[r²SCAN] indium zinc oxide (amorphous, 2 In per 1 Zn), O atom (bonded to 1 In and 2 Zn; 3.97 Å from the defect) at an O vacancy holding one H (charge +1; as H on metal; the missing O was bonded to 3 In and 1 Zn; nearest metals Zn at 2.2 Å, In at 2.2 Å, In at 2.3 Å, In at 2.3 Å and Zn at 3.4 Å) (remark: not checked against measurements; a learned potential made the glass; without the cell's charged background, about 0.2 eV higher per unit of positive charge; with the core hole its sign may differ): O 1s binding energy shift in the initial-state approximation, relative to the O mean in the pristine film = -0.87 eV, initial-state oxygen 1s core-electron binding energy minus that of the same atom without the defect = -0.31 eV
[G0W0@r²SCAN + r²SCAN relaxation energies] CuAu-ordered GaAlAs₂, Znᵢ, an ordered alloy (remark: a lower state may be missing; a charge may not be stable; not converged with the cell's size; not checked against measurements): trap level Et − Ev (+/0) = 1.36 eV
[ωB97M-V//ωB97X-D3(BJ)] gaseous SiH2(CO), name: carbonyldihydridosilicon (remark: not checked against measurements): vertical IP = 8.98 eV, adiabatic ionization energy = 8.47 eV, adiabatic EA = 0.50 eV, anion VDE = 1.32 eV
[r²SCAN+rVV10] hydrogenated amorphous silicon carbonitride (SiCN:H) with 39% H (modelled as Si36N22C28H54), reaction Si-CH3 + HCl → Si-Cl + CH4 of one molecule with one Si-CH3 bond, at one 1.86 Å bond picked as typical, with the attacked Si bonded to 2 N and 2 C, and the leaving C to 3 H and 1 Si at angles of 110°, 110° and 113° to the bond (remark: this method missed its lab check on reaction energies; the glass is a bond-switching model): energy change on reaction (starting from the free gas and the empty glass, by-product lost to the gas phase, negative if energetically favoured) = -1.30 eV
[ωB97M-V//ωB97X-D3(BJ)] gaseous W(C6H6)(CO)3, name: (benzene)tricarbonyltungsten: energy of the optimised cation relative to the vertically ionised molecule = -0.24 eV
[r²SCAN ΔSCF on r²SCAN+rVV10 geometries] H/Si₀.₅Ge₀.₅(100)-(2×1) with two H per dimer, one on each atom, Si atom (in ClH2Si; bonded to 2 H and Cl, and to Si of the surface) of the adsorbed product of the step Si-H* + SiH2Cl2 → Si-SiH2Cl* + HCl, coverage 0.82 per nm² (remark: its lab check passed, but had no case like this; one random arrangement of the alloy; the product may have lower forms): Si 2p3/2 XPS peak position on a binding-energy scale zeroed at the adsorbate-free surface's vacuum level and calibrated with one measured line = 105.56 eV, XPS chemical shift of Si 2p3/2 from the substrate component = 1.61 eV, initial-state contribution to the substrate-referenced silicon 2p3/2 binding-energy shift = 0.44 eV, final-state term of ΔEB(Si 2p3/2) relative to the substrate peak = 1.17 eV
[harmonic transition-state theory on RPBE//rev-vdW-DF2] loss of one H atom from adsorbed CH₃N(CH₃)CH₂C(CH₃)O to the Cu(111) surface, leaving CH₃N(CH₃)CH₂C(CH₂)O* and H* (remark: the reactant is unbound in this method, so this means little): log10 of the forward rate constant in s⁻¹ at 200 °C = 0.7, log10 of the forward rate constant in s⁻¹ at 300 °C = 2.7, log10 of the forward rate constant in s⁻¹ at 400 °C = 4.1
[PBEsol + Boltzmann transport with a constant mean free path] cubic BaPtP (P2₁3), r2SCAN structure (remark: the same calculation in r2SCAN missed its lab check; the mean Hall coefficient's sign depends on the scattering that is assumed): ordinary Hall coefficient for ωcτ ≪ 1 at 295 K (RH < 0 for electrons) = 20.3 ×10⁻¹⁰ m³/C
[transition-state theory on r²SCAN+rVV10] bare Ru(0001) surface, reaction [CHO2]* + Ru(tmm)(CO)3 → [CHO2]Ru(tmm)(CO)2* + CO (Ru(tmm)(CO)3 = tricarbonyl(trimethylenemethane)ruthenium) at a full inhibitor layer of HCOOH (bound by HCOOH → CHO2* + ½ H2; 7.6 per nm²), 1.57 nm² cell, gas at 10 Pa (remark: not checked against measurements; an unconfirmed saddle; with estimated vibrations): log₁₀ of the net reaction rate per surface site (s⁻¹) at 150 °C, side reactions ignored = -23.8, log₁₀ of the net reaction rate per surface site (s⁻¹) at 250 °C, side reactions ignored = -19.5, log₁₀ of the net reaction rate per surface site (s⁻¹) at 350 °C, side reactions ignored = -16.5
[r²SCAN+rVV10//rev-vdW-DF2] Al(N(CH₃)₂)Cp* → Al(N(CH₃)₂)* + Cp* on Al/Co-terminated CoAl(110) (* = adsorbed) (remark: this method puts whole depositions too far uphill; the slab's lower magnetic state isn't used): ΔrE for separately adsorbed species = 0.12 eV
[ωB97M-V/C-PCM//B3LYP-D4] aqueous cleavage of the Ge-H bond of GeH(GeH3)2-H (a cluster model of germanium) by F⁻ with NH4⁺, 3 further explicit waters, etchant at 1 mol/L, its parts already together, direct path with no adduct (remark: this method missed its lab check): ΔG of the reactant complex vs. separated reactants (25 °C) = 47.6 kJ mol⁻¹, Gibbs energy of the activated complex minus that of the isolated reactants at 25 °C (Ge–F formation and Ge–H rupture with transfer of hydrogen) = 163.6 kJ mol⁻¹, Gibbs energy ΔG of the post-reactive complex relative to the reactants at infinite separation (25 °C) = 41.4 kJ mol⁻¹
[r²SCAN] O vacancy holding one H in amorphous Ga-Zn oxide (Ga:Zn = 5:1), charge 0, with H bonded to Ga at 1.62 Å, Ga at 1.95 Å, and 2.70 Å from the nearest O (remark: a learned potential made the glass): Bader charge of the hydrogen atom = -0.40 e
[DD-RSH-CAM] ferroelectric LiTaO₃ (R3c), W_Li (remark: spin-orbit coupling matters here, and is left out; less sure for a partly filled d or f shell): trap level Et − Ev (+/-) = 5.44 eV, trap depth Ec − Et (+/-) = 1.18 eV
[PBEsol] tetragonal CaCu₄Al₈ (I4/mmm), r2SCAN structure: ⟨vF⟩ = 7.71 ×10⁵ m/s
[r²SCAN + transition-state theory] oxygen vacancy in amorphous In–Zn–O (In:Zn = 1:2), 156-atom sample no. 2 (remark: a learned potential made the glass; not checked against measurements; corrected for the glass's own relaxation): log D (base 10, D in cm²/s) for the +2 charge state at 100 °C = -17.4, log D (base 10, D in cm²/s) for the +2 charge state at 200 °C = -13.7, log D (base 10, D in cm²/s) for the +2 charge state at 300 °C = -11.3, log D (base 10, D in cm²/s) for the +2 charge state at 400 °C = -9.6
[r²SCAN with semicore states] indium gallium oxide (amorphous, 1 In per 2 Ga), In atom (bonded to 5 O at 2.06 to 2.24 Å), defect-free, quenched sample 2 (remark: such values missed their lab check, which had only other elements; a learned potential made the glass): indium-115 quadrupolar coupling C_Q = 131 MHz
[CCSD(T)//ωB97X-D3(BJ)] dissociative ionization of gas-phase SbFCl by electron impact to give SbCl⁺ + F + 2e⁻ (remark: not checked against measurements): 0 K thermochemical limit for the reaction = 12.73 eV
[r²SCAN] asymmetric 46.8° grain boundary (1 -12 8)/(14 -3 2) (Σ19) in fluorite CoSi2 (remark: not checked against measurements; a lower structure may exist; may depend on the cell's size): grain boundary energy per unit area = 1.48 J/m^2
[r²SCAN-D4//ωB97X-D3(BJ)] gas-phase dissociative electron attachment e⁻ + AlCp → Al⁻ + Cp (remark: not checked against measurements): 0 K thermochemical limit for the reaction = 3.31 eV
[ωB97M-V/SMD//B3LYP-D4] Si-Si bond breaking by HO₂⁻ in water via the O-O-preserving pathway for silicon modeled as a Si(SiH₃)₂(OH)-SiH₃ cluster, 3 further explicit waters, etchant at 1 mol/L, associative path (remark: this method missed its lab check): ΔG of the reactant complex vs. separated reactants (25 °C) = -14.7 kJ mol⁻¹, ΔG of TS1 for Si-O bond formation at 25 °C with respect to the separate reactants = 17.1 kJ mol⁻¹, ΔG(INT1, adduct) at 25 °C relative to separated reactants = 1.0 kJ mol⁻¹, Gibbs free energy ΔG at 25 °C of the second transition state, in which the Si–Si bond breaks, referenced to infinitely separated reactants = 30.6 kJ mol⁻¹, ΔG of the second intermediate vs. separated reactants (bond broken, new group bound to the center, 25 °C) = 16.8 kJ mol⁻¹, Gibbs energy ΔG of transition state 3 (hydrogen transfer step) with respect to infinitely separated reactants at 25 °C = 18.4 kJ mol⁻¹
[r²SCAN] ZrRuAs (P-62m), r2SCAN structure: ⟨vF⟩ = 2.66 ×10⁵ m/s
[HSE06-D3//r²SCAN+rVV10] CO₂/Si(100)-(2×1) with OH and H on opposite ends of each dimer and every OH on the same side of the row, coverage 0.85 per nm², intact (remark: not checked against measurements; at best metastable, as a reacted form is lower in r2SCAN+rVV10): adsorption energy, defined as E(adsorbate/surface) − E(surface) − E(free adsorbate) = -0.29 eV
[r²SCAN-D4//ωB97X-D3(BJ)] gaseous WS, name: tungsten monosulfide (remark: not checked against measurements; a ground state's spin is unsure): E(neutral) − E(anion) with both at the neutral equilibrium geometry = 1.59 eV, adiabatic EA = 1.72 eV, anion VDE = 1.80 eV
[r²SCAN+rVV10] lone Mo atom on unsupported monolayer 1H-MoS₂ with one S vacancy on the upper face, under 4% in-plane biaxial tension, where it lands from above: QB(Mo) = 0.55 e, atomic moment of molybdenum by Hirshfeld analysis = 2.16 μ_B, net spin magnetization = 2 μ_B, shortest Mo-Mo distance = 2.51 Å